{"formula": "an O vacancy in amorphous InGaZnO4 of low density (5.53 g/cm³)", "case": "168-atom sample no. 3", "xc": "r2SCAN + transition-state theory", "remark": "a learned potential made the glass; not checked against measurements; corrected for the glass's own relaxation", "log₁₀(D / cm² s⁻¹) at 100 °C for E_F = E_CBM, including trapping at q = 0": -18.5, "log₁₀(D / cm² s⁻¹) at 200 °C for E_F = E_CBM, including trapping at q = 0": -15.1, "log₁₀(D / cm² s⁻¹) at 300 °C for E_F = E_CBM, including trapping at q = 0": -12.8, "log₁₀(D / cm² s⁻¹) at 400 °C for E_F = E_CBM, including trapping at q = 0": -11.2}